Calculated properties

1. Hf1 S1 Sn1 Te3 (space group Pm), +3% shear deformation between [010] and [100]: rev-vdW-DF2 (remark: doubtful) density of states within about 0.2 eV of the Fermi level 0.222 states/eV per atom
2. In (space group P6/mmm): PBE density of states within about 0.2 eV of the Fermi level 0.559 states/eV per atom, mean Fermi velocity 13.01 10⁵ m/s
3. Ag1 Co1 Sb1 Sn1 (space group Pmn2$_{1}$): r2SCAN density of states within about 0.2 eV of the Fermi level 0.394 states/eV per atom, spin polarisation near the Fermi level 9.56 %, largest spin moment on one atom 1.290 μB
4. Fe2PtNi (space group Pmmm): r2SCAN density of states within about 0.2 eV of the Fermi level 0.582 states/eV per atom, mean Fermi velocity 4.645 10⁵ m/s, spin polarisation near the Fermi level -51.63 %, largest spin moment on one atom 3.027 μB